First-principles data

formula; symmetry; functional; result
AlFeV2; #139; r²SCAN; "orbital-resolved DOS at E_F for V 3d (eV⁻¹ per V atom) 0.55; orbital-resolved DOS at E_F for Fe 3d (eV⁻¹ per Fe atom) 0.96; orbital-resolved DOS at E_F for Al 3p (eV⁻¹ per Al atom) 0.17"
Se5Ti; #63; r2SCAN+rVV10; "orbital-resolved DOS at E_F for Ti 3d (eV⁻¹ per Ti atom) 0.017; orbital-resolved DOS at E_F for Se 4p (eV⁻¹ per Se atom) 0.005"
Ag2Ba2LaO8Ta; #123; r²SCAN; "orbital-resolved DOS at E_F for Ag 4d (eV⁻¹ per Ag atom) 0.31; orbital-resolved DOS at E_F for Ba 5d (eV⁻¹ per Ba atom) 0.002; orbital-resolved DOS at E_F for La 5d (eV⁻¹ per La atom) 0.015; orbital-resolved DOS at E_F for La 4f (eV⁻¹ per La atom) 0.007; orbital-resolved DOS at E_F for Ta 5d (eV⁻¹ per Ta atom) 0.002; orbital-resolved DOS at E_F for O 2p (eV⁻¹ per O atom) 0.083"
La3MgGa2; P-3m1; r²SCAN; "orbital-resolved DOS at E_F for La 5d (eV⁻¹ per La atom) 0.86; orbital-resolved DOS at E_F for La 4f (eV⁻¹ per La atom) 0.087; orbital-resolved DOS at E_F for Ga 4s (eV⁻¹ per Ga atom) 0.030; orbital-resolved DOS at E_F for Ga 4p (eV⁻¹ per Ga atom) 0.33"
B2Mn4Zr; #65; r²SCAN; "orbital-resolved DOS at E_F for Zr 4d (eV⁻¹ per Zr atom) 0.29; orbital-resolved DOS at E_F for Mn 3d (eV⁻¹ per Mn atom) 0.49; orbital-resolved DOS at E_F for B 2p (eV⁻¹ per B atom) 0.12"
Ba8GeN2; #12; r2SCAN+rVV10; "orbital-resolved DOS at E_F for Ba 5d (eV⁻¹ per Ba atom) 0.33; orbital-resolved DOS at E_F for Ge 4s (eV⁻¹ per Ge atom) 0.012; orbital-resolved DOS at E_F for Ge 4p (eV⁻¹ per Ge atom) 0.33; orbital-resolved DOS at E_F for N 2p (eV⁻¹ per N atom) 0.070"
SrGa3Ge; I4mm; r²SCAN; "orbital-resolved DOS at E_F for Sr 4d (eV⁻¹ per Sr atom) 0.15; orbital-resolved DOS at E_F for Ga 4s (eV⁻¹ per Ga atom) 0.069; orbital-resolved DOS at E_F for Ga 4p (eV⁻¹ per Ga atom) 0.18; orbital-resolved DOS at E_F for Ge 4s (eV⁻¹ per Ge atom) 0.044; orbital-resolved DOS at E_F for Ge 4p (eV⁻¹ per Ge atom) 0.13"
C2N3OTi6; #12; r²SCAN; "orbital-resolved DOS at E_F for Ti 3d (eV⁻¹ per Ti atom) 0.46; orbital-resolved DOS at E_F for C 2p (eV⁻¹ per C atom) 0.051; orbital-resolved DOS at E_F for O 2p (eV⁻¹ per O atom) 0.071; orbital-resolved DOS at E_F for N 2p (eV⁻¹ per N atom) 0.064"
Rh3In2Sb; Cmcm; r²SCAN; "orbital-resolved DOS at E_F for Rh 4d (eV⁻¹ per Rh atom) 0.34; orbital-resolved DOS at E_F for In 5s (eV⁻¹ per In atom) 0.059; orbital-resolved DOS at E_F for In 5p (eV⁻¹ per In atom) 0.19; orbital-resolved DOS at E_F for Sb 5s (eV⁻¹ per Sb atom) 0.059; orbital-resolved DOS at E_F for Sb 5p (eV⁻¹ per Sb atom) 0.23"
Ag7Ga2Sr3; #166; r²SCAN; "orbital-resolved DOS at E_F for Sr 4d (eV⁻¹ per Sr atom) 0.88; orbital-resolved DOS at E_F for Ag 4d (eV⁻¹ per Ag atom) 0.063; orbital-resolved DOS at E_F for Ga 4s (eV⁻¹ per Ga atom) 0.092; orbital-resolved DOS at E_F for Ga 4p (eV⁻¹ per Ga atom) 0.51"
ordered Na0.5Li1.5PaS3; #12; r²SCAN; "orbital-resolved DOS at E_F for Pa 6d (eV⁻¹ per Pa atom) 0.22; orbital-resolved DOS at E_F for Pa 5f (eV⁻¹ per Pa atom) 0.76; orbital-resolved DOS at E_F for S 3p (eV⁻¹ per S atom) 0.017"
Hf2Cu2Ga3; C2/m; r²SCAN; "orbital-resolved DOS at E_F for Hf 5d (eV⁻¹ per Hf atom) 0.74; orbital-resolved DOS at E_F for Cu 3d (eV⁻¹ per Cu atom) 0.099; orbital-resolved DOS at E_F for Ga 4s (eV⁻¹ per Ga atom) 0.019; orbital-resolved DOS at E_F for Ga 4p (eV⁻¹ per Ga atom) 0.18"